Calculated properties

r2SCAN+rVV10 run on Bi2Mg2Sr [#164] finished: formation energy = -0.75 eV/atom
r2SCAN+rVV10 run on NbO4Sr2 [#123] finished: formation energy = -3.09 eV/atom
DFT (r2SCAN) run on GePtS [#160] finished: formation energy = -0.46 eV/atom
optB86b-vdW run on LaPPd2Si [#107] finished: formation energy = -1.02 eV/atom